[PBEsol] InGaAl2Se6 (space group Pm, monoclinic): Se-site bond distance averaged over the first neighbor shell = 2.517 Å